Simulation summary

- negatively charged NV center in cubic SiC with one side C atom and strain components of +2%, +2% and −1%: PBE (216 sites) zero-field splitting D 713.6 MHz, rhombic splitting E 225 MHz, contact coupling a of ¹³C at C1 47.5 MHz